compound & system & theory & remark & incorporation energy (negative if favourable) [eV] \\
\hline
clean Si(001)-2×1, strained by −3.0% in its plane & reaction Sb (adatom) + Si (top layer) → Sb (top layer) + Si (adatom) (incorporation of an adatom), 2.22 nm² cell & rev-vdW-DF2//r2SCAN+rVV10 & not checked against measurements & -0.27 \\